DFT results

Q: What does rev-vdW-DF2 give for a (110)-oriented surface of cubic platinum dialuminide (PtAl2) (space group Fm-3m) (remark: not checked against measurements)?
A: The work function is 4.68 eV.

Task: estimate the r2SCAN+rVV10 on rescaled PBEsol geometries result for a (375)-oriented surface of cubic titanium(III) nitride (TiN) (space group Fm-3m) (unreconstructed, vicinal to N-ended (111), lowest-energy edge termination in PBEsol at midway chemical potentials, whose least coordinated atom is N with 3 neighbours, with 1 fewer N atom per period than the crystal and its terraces would have) (remark: not checked against measurements).
Answer: work function 4.78 eV
When TiN (Fm-3m) is measured, the work function is 4.6 eV.